DFT results

crystal  functional  remark  result
gas-phase abstraction Pt(MeCp)(CH3)3 + H → Pt(cyclo[C(CH2)CHCHCHCH])(CH3)3 + H2  PBE0-D3(BJ)//ωB97X-D3(BJ)  the same calculation in ωB97M-V missed its lab check on transition metals' reaction enthalpies  enthalpy of reaction at 298 K -45.3 kJ/mol
the gas-phase reaction Al(CH2CHCH2)(CH3)2 → Al(CH2CHCH2)(CH3) + CH3  optB88-vdW//PBE0-D3(BJ)  not checked against measurements  reaction enthalpy at 298 K 311.1 kJ/mol
gas-phase reaction TiCp2Et2 → TiCp2HEt + C2H4  ωB97M(2)//PBE0-D3(BJ)  not checked against measurements  reaction enthalpy at 298 K 95.9 kJ/mol
the gas-phase reaction Zr(CH3)2Cp2 → Zr(CH3)Cp2 + CH3  PBE0-D3(BJ)  not checked against measurements  reaction enthalpy at 298 K 251.1 kJ/mol; reaction entropy change, ΔS_r, at 298 K and 1 bar 173 J/(mol K)